| formula | symmetry | system | functional | remark | result |
|---|---|---|---|---|---|
| V2Rh2In | I4/mmm | - | DFT-LDA | - | formation energy -0.37 eV per atom |
| RuPt3 | P4/nmm | at 2.5 GPa | PET-OMAD-S (machine-learned potential) | - | volume 14.4 A^3/atom |
| ordered NbPtSe2.5Te1.5 | P3m1 | - | r²SCAN+rVV10 | - | volume 24.0 A^3/atom |
| C5H12Cl2N4OZn | P-1 | at 1.5 GPa | rVV10 | - | frequency of the lowest Γ-point optical mode (negative values denote imaginary frequencies) 43.91 1/cm |
| La2NiAl4Ge2 | I4/mmm | +2.4% biaxial strain in the (100) plane | r²SCAN-L | - | DOS within ~0.2 eV of E_F 0.530 states/eV per atom |
| IrNi5 | C2/m | uniaxially strained by -0.8% along [001] | DFT (PBEsol) | - | DOS within ~0.2 eV of E_F 1.758 states/eV per atom; spin polarisation of the electronic states near the Fermi level -30.53 %; maximum atom-resolved spin moment 0.551 μ_B; E(ε) − E(0) 0.717 meV per atom; uniaxial tensile stress (negative in compression) -2.497 GPa |
| ordered Hf0.25Zr0.75P | P-3m1 | ordered, space group P-3m1, 20% unlike pairs | r2SCAN meta-GGA | - | volume 18.5 A^3/atom |
| Ti2Cu2Co2ZnAl | P-4m2 | - | SevenNet-0 (machine-learned potential) | without LO-TO splitting | highest-frequency Γ mode without LO–TO splitting 279 1/cm |
| C2H8BrN | C2/m | - | rVV10 | - | volume 9.8 A^3/atom |
| Fe4CuAl5 | P4/mmm | - | WC | doubtful: it includes the strain energy of another functional's geometry | formation energy -0.34 eV per atom |
| ZrGeO4 | P4/nbm | - | rev-vdW-DF2 | - | electron band mass 1.04 m_e |
| ordered Ga0.5Al0.5Bi | Ama2 | - | r2SCAN meta-GGA | doubtful: it includes the strain energy of another functional's geometry | formation energy -0.01 eV per atom |